First-principles data

At the DFT (PBEsol) level, Ti$_{3}$BPb (Pm$\bar{3}$m) (on the lattice of Sc3BPb) shows a density of states within about 0.2 eV of the Fermi level of 1.048 states/eV per atom and a largest spin moment on one atom of 0.000 μB.

According to DFT (PBE), HfIr3 (Pm-3m) has a density of states within about 0.2 eV of the Fermi level of 0.711 states/eV per atom and a mean Fermi velocity of 4.844 10⁵ m/s.

According to PW91, diamond-cubic Ge (Fd-3m) (-0.75% biaxial strain in the (001) plane) (remark: doubtful) has a density of states within about 0.2 eV of the Fermi level of 0.025 states/eV per atom.

At the DFT (PBE) level, VWSi$_{4}$ (Cmmm) shows a density of states within about 0.2 eV of the Fermi level of 0.320 states/eV per atom.

At the PW91 level, SnCu2 (I4/mmm) shows a density of states within about 0.2 eV of the Fermi level of 0.258 states/eV per atom and a mean Fermi velocity of 11.26 10⁵ m/s.

According to PBE+rVV10L, hexagonal close-packed Mg (+4.5% biaxial strain in the (10-10) plane, other dimensions held) has a density of states within about 0.2 eV of the Fermi level of 0.449 states/eV per atom, a Drude plasma energy (mean over directions) of 7.837 eV, a resistivity times mean free path, ρλ (mean over directions) of 9.569 10⁻¹⁶ Ω m² and a mean in-plane stress, positive in tension of 2.882 GPa.

According to PBEsol+SOC, BaGe (Cmcm) has a density of states within about 0.2 eV of the Fermi level of 0.331 states/eV per atom.

At the DFT-LDA level, hcp Ti shows a density of states within about 0.2 eV of the Fermi level of 1.089 states/eV per atom and a mean Fermi velocity of 2.708 10⁵ m/s.